Simulation summary

Calculations on LiNiPO4 in Cmcm with r²SCAN yield a D<sub>calc</sub> of 4.01 g/cm3, an energy relative to competing phases of -24 meV per atom and a cohesive energy of the solid of 5.17 eV/atom. With r²SCAN, we obtain for tetragonal intermetallic LaPtAl in I4<sub>1</sub>md a D<sub>calc</sub> of 8.39 g/cm3 and a density of states at the Fermi level of 0.78 per eV per atom. Calculations on rhombohedral lithium iron aluminum hydride LiFeAlH<sub>6</sub> in R3 with r²SCAN yield a cell volume per atom of 6.2 A^3/atom. With r²SCAN, we obtain for hexagonal intermetallic ThFe<sub>3</sub>Ni<sub>2</sub> in P6/mmm a net magnetic moment μ of 1.35 μ_B/atom. Calculations on triclinic PdSCl<sub>2</sub> in P-1 with r²SCAN+rVV10 yield an E<sub>f</sub> of -0.53 eV/atom. Calculations on CaBe2N2 in I4/mmm with r²SCAN, from the elastic constants yield a v<sub>L</sub> (polycrystal) of 9.14 km/s, a S-wave velocity V<sub>S</sub> of the polycrystalline aggregate of 5.16 km/s and a Debye characteristic temperature from elastic data of 772 K. Calculations on tetragonal barium cobalt oxide BaCo<sub>2</sub>O<sub>4</sub> in I-4 with r²SCAN+U yield a D<sub>calc</sub> of 4.66 g/cm3 and an energy relative to competing phases of 103 meV per atom. With GGA-PBE, we obtain for scheelite-type TcRbO<sub>4</sub> in I4<sub>1</sub>/a a net magnetic moment μ of 0.00 μ_B/atom. Calculations on rhombohedral iron rhodium oxide FeRhO<sub>3</sub> in R-3 with r²SCAN+rVV10 yield a cell volume per atom of 10.3 A^3/atom. With r²SCAN, we obtain for monoclinic sodium bismuth oxide Na<sub>3</sub>Bi<sub>3</sub>O<sub>8</sub> in Pm a bulk modulus K of 68 GPa. Calculations on monoclinic potassium sodium iron fluoride KNa<sub>2</sub>FeF<sub>6</sub> in C2/m with r²SCAN+U yield a net magnetic moment μ of 0.00 μ_B/atom. With r²SCAN+rVV10, we obtain for rhombohedral intermetallic Ca<sub>6</sub>Rh in R-3 a calculated energy band gap of 0.00 eV. With r²SCAN+U, we obtain for tetragonal lead chromium tungsten oxide Pb<sub>2</sub>CrWO<sub>6</sub> in I4mm a calculated energy band gap of 1.18 eV. Calculations on RbLuS2 in R-3m with G0W0@r²SCAN (with r²SCAN's spin-orbit coupling added) yield a calculated E<sub>g</sub>^dir (G0W0+SOC) of 4.90 eV and a calculated offset of the smallest direct gap above the band gap in G0W0 with SOC of 0.93 eV. With PBEsol+DMFT at 600 K, we obtain for double perovskite PtCoLa<sub>2</sub>O<sub>6</sub> a magnetic-ion contribution to the states at the poorer edge of the DMFT gap (0 if there is no gap or a wide band sets it) of 16 % and a DMFT average long-lived local moment per Co atom of 2.8 Bohr magnetons. With r²SCANh, we obtain for chalcopyrite NaPN2 in I-42d a calculated energy band gap of 6.10 eV. With r²SCAN, we obtain for monoclinic uranium iron silicide UFeSi<sub>2</sub> in P2<sub>1</sub>/m a largest local moment of 1.98 Bohr magnetons, a magnetization of 0.00 T and an absolute DOS spin polarization at E<sub>F</sub> of 0.0 %. With r²SCAN, we obtain for L12 Ni3Sn in Pm-3m an E<sub>f</sub> of -0.13 eV/atom. As measured, Ni3Sn (MgCd3 type, P63/mmc) has a formation enthalpy of -24.6 kcal/mol (298 K). Calculations on monoclinic lead zirconium fluoride PbZrF<sub>8</sub> in Pc with r²SCAN yield a D<sub>calc</sub> of 6.08 g/cm3, an energy relative to competing phases of 13 meV per atom and a cohesive energy of the solid of 4.59 eV/atom. Calculations on orthorhombic cesium chromium fluoride CsCr<sub>2</sub>F<sub>6</sub> in P2<sub>1</sub>2<sub>1</sub>2<sub>1</sub> with r²SCAN+rVV10 yield a cell volume per atom of 15.1 A^3/atom. With GGA-PBE, we obtain for hexagonal intermetallic OsBe<sub>2</sub> in P-62m an E<sub>f</sub> of 0.10 eV/atom. With GGA-PBE, we obtain for tetragonal niobium tungsten silicide Nb<sub>2</sub>W<sub>3</sub>Si<sub>3</sub> in I4/m a cell volume per atom of 15.1 A^3/atom. With GGA-PBE, we obtain for orthorhombic niobium rhenium nickel boride NbReNi<sub>2</sub>B<sub>2</sub> in Pmc2<sub>1</sub> a net magnetic moment μ of 0.00 μ_B/atom. Calculations on triclinic CrMnOF<sub>5</sub> in P1 with r²SCAN+rVV10 yield a largest local moment of 3.25 Bohr magnetons, a magnetization of 0.00 T and an energy of the lowest non-ferromagnetic order relative to the ferromagnetic state of -4 meV per magnetic atom. With r²SCAN, we obtain for trigonal nickel iridium silicide NiIr<sub>3</sub>Si<sub>2</sub> in P-3m1 a largest local moment of 0.38 Bohr magnetons, a magnetization of 0.08 T, an absolute DOS spin polarization at E<sub>F</sub> of 14 % and an energy of the lowest non-ferromagnetic order relative to the ferromagnetic state of 6 meV per magnetic atom. With r²SCAN+U, we obtain for monoclinic FePb<sub>3</sub>As<sub>8</sub>O<sub>24</sub> in P2/m an E<sub>f</sub> of -1.47 eV/atom. Calculations on orthorhombic iron chloride FeCl<sub>2</sub> in Cmc2<sub>1</sub> with r²SCAN+U yield a calculated minimum direct band gap of 2.87 eV. With GGA-PBE, we obtain for Gd(OH)2Cl in P21/m a D<sub>calc</sub> of 4.94 g/cm3 and a cohesive energy of the solid of 4.72 eV/atom. Calculations on HfFe4Al8 in I4/mmm with r²SCAN yield a calculated energy band gap of 0.00 eV. Calculations on rhombohedral rubidium lanthanum bromide Rb<sub>3</sub>LaBr<sub>6</sub> in R-3 with r²SCAN0 yield a net magnetic moment μ of 0.00 μ_B/atom. Calculations on rhombohedral ScNi<sub>2</sub>SbO<sub>6</sub> in R3 with r²SCAN yield a cell volume per atom of 10.8 A^3/atom. Calculations on NaAl(CO3)2 in C2/c with r²SCAN+rVV10 yield a D<sub>calc</sub> of 2.90 g/cm3, an energy relative to competing phases of 21 meV per atom and a cohesive energy of the solid of 5.85 eV/atom.